Computed values

crystal  case  functional  remark  result
amorphous In-Ga mixed oxide with a molar In-to-Ga ratio of 3:1  In atom (bonded to 5 O; 3.42 Å from the defect) at an O vacancy (charge +2; the missing O was bonded to 3 In and 1 Ga; nearest metals Ga at 1.9 Å, In at 2.3 Å, In at 2.5 Å, In at 2.5 Å and In at 3.4 Å)  r2SCAN  such values missed their lab check, which had only other elements; a learned potential made the glass; includes a lasting rearrangement of the glass  quadrupole coupling C_Q of ¹¹⁵In -192 MHz; field-gradient asymmetry η 0.86
a-InGaZnO4  In atom (bonded to 6 O; to 5 O without the defect; 2.14 Å from the defect) at an O vacancy (charge +2; the missing O was bonded to 3 In and 1 Ga; nearest metals In at 2.1 Å, Ga at 2.3 Å, In at 2.5 Å, In at 3.0 Å and Ga at 3.3 Å)  HSE06 on r2SCAN geometries  such values missed their lab check, which had only other elements; a learned potential made the glass; includes a lasting rearrangement of the glass  quadrupole coupling C_Q of ¹¹⁵In -276 MHz
amorphous In-Zn oxide (In:Zn = 1:1)  In atom (bonded to 6 O; 2.59 Å from the defect) at interstitial H (charge +1; as a hydroxyl; nearest metals In at 2.3 Å, Zn at 2.5 Å, In at 2.6 Å, In at 2.6 Å and In at 2.9 Å)  LAK on r2SCAN geometries  such values missed their lab check, which had only other elements; a learned potential made the glass  quadrupole coupling C_Q of ¹¹⁵In -192 MHz
a-In2O3  In atom (bonded to 5 O; to 6 O without the defect; 2.33 Å from the defect) at an O vacancy (charge +2; the missing O was bonded to 3 In; nearest metals In at 2.1 Å, In at 2.1 Å, In at 2.3 Å, In at 3.5 Å and In at 3.6 Å)  LAK on r2SCAN geometries  such values missed their lab check, which had only other elements; a learned potential made the glass; includes a lasting rearrangement of the glass  quadrupole coupling C_Q of ¹¹⁵In 118 MHz
amorphous mixed oxide of indium, gallium and zinc in the atomic proportions 3:1:1  In atom (bonded to 5 O and 1 H; to 5 O without the defect; 1.93 Å from the defect) at an O vacancy holding one H (charge +1; as H on metal; the missing O was bonded to 1 In and 3 Zn; nearest metals Zn at 2.0 Å, Zn at 2.1 Å, Zn at 2.4 Å, In at 2.5 Å and In at 3.0 Å)  LAK on r2SCAN geometries  such values missed their lab check, which had only other elements; a learned potential made the glass  quadrupole coupling C_Q of ¹¹⁵In 258 MHz
amorphous mixed oxide of indium, gallium and zinc in the atomic proportions 1:1:2  In atom (bonded to 5 O; to 6 O without the defect; 3.26 Å from the defect) at an O vacancy holding two H (charge 0; as two H on metals; the missing O was bonded to 3 In and 1 Zn; nearest metals In at 2.1 Å, Zn at 2.3 Å, In at 2.5 Å, In at 2.6 Å and Zn at 3.4 Å)  r2SCAN  such values missed their lab check, which had only other elements; a learned potential made the glass; includes a lasting rearrangement of the glass  quadrupole coupling C_Q of ¹¹⁵In -224 MHz; field-gradient asymmetry η 0.57
amorphous mixed oxide of indium, gallium and zinc in the atomic proportions 2:1:2  In atom (bonded to 4 O; 3.49 Å from the defect) at an O vacancy (charge 0; the missing O was bonded to 1 In, 1 Ga and 1 Zn; nearest metals Ga at 1.6 Å, Zn at 1.6 Å, In at 2.0 Å, In at 3.5 Å and Ga at 3.6 Å)  r2SCAN  such values missed their lab check, which had only other elements; a learned potential made the glass  quadrupole coupling C_Q of ¹¹⁵In 321 MHz; field-gradient asymmetry η 0.07
amorphous mixed oxide of indium, gallium and zinc in the atomic proportions 2:2:1  In atom (bonded to 6 O; to 5 O without the defect; 3.57 Å from the defect) at interstitial H (charge -1; as H on metal; nearest metals In at 1.8 Å, In at 2.1 Å, Ga at 3.3 Å, Zn at 3.4 Å and In at 3.6 Å)  HSE06 on r2SCAN geometries  such values missed their lab check, which had only other elements; a learned potential made the glass; usually not the lowest form at this charge  quadrupole coupling C_Q of ¹¹⁵In -331 MHz
amorphous mixed oxide of indium, gallium and zinc in the atomic proportions 3:1:2  In atom (bonded to 6 O; to 5 O without the defect; 2.96 Å from the defect) at interstitial H (charge -1; as a hydroxyl; nearest metals In at 2.6 Å, In at 2.7 Å, In at 3.0 Å, In at 3.0 Å and In at 3.1 Å)  LAK on r2SCAN geometries  such values missed their lab check, which had only other elements; a learned potential made the glass; the structure isn't a minimum in HSE06; it may ionize in a larger cell; metals trap two of the electrons, and in HSE06 such forms are almost never as stable as charge +1; includes a lasting rearrangement of the glass  quadrupole coupling C_Q of ¹¹⁵In 116 MHz
amorphous mixed oxide of indium, gallium and zinc in the atomic proportions 5:1:3  In atom (bonded to 5 O; 3.90 Å from the defect) at an O vacancy (charge +2; the missing O was bonded to 2 In and 1 Zn; nearest metals Zn at 2.2 Å, In at 2.3 Å, In at 2.7 Å, Zn at 3.2 Å and In at 3.3 Å)  LAK on r2SCAN geometries  such values missed their lab check, which had only other elements; a learned potential made the glass  quadrupole coupling C_Q of ¹¹⁵In -165 MHz
amorphous In-Ga oxide (In:Ga = 2:1)  In atom (with a share of the trapped electrons; neighbours O at 2.05, 2.25 and 2.35 Å; H at 2.23 Å; nearest metal In at 2.91 Å; 1.71 Å from the defect) at an O vacancy holding one H (charge -1; as H on metal; the missing O was bonded to 3 In and 1 Ga; nearest metals In at 1.7 Å, Ga at 2.2 Å, In at 2.2 Å, Ga at 2.5 Å and Ga at 3.5 Å)  LAK on r2SCAN geometries  such values missed their lab check, which had only other elements; a learned potential made the glass; metals trap two of the electrons, and in HSE06 such forms are almost never as stable as charge +1  quadrupole coupling C_Q of ¹¹⁵In -446 MHz; field-gradient asymmetry η 0.74
amorphous In-Zn mixed oxide with a molar In-to-Zn ratio of 2:1  In atom (bonded to 6 O; 3.86 Å from the defect) at interstitial H (charge -1; as H on metal; nearest metals Zn at 1.6 Å, In at 2.1 Å, In at 3.1 Å, In at 3.6 Å and Zn at 3.6 Å)  r2SCAN  such values missed their lab check, which had only other elements; a learned potential made the glass; usually not the lowest form at this charge  quadrupole coupling C_Q of ¹¹⁵In -268 MHz; field-gradient asymmetry η 0.26